Calculated properties

Q: What does PBEsol give for InGaAlSb2As (C2)?
A: The ΔE$_{mix}$ vs. Imm2 InGaAlSb$_{3}$ and Imm2 InGaAlAs$_{3}$ is 14.36 meV/atom.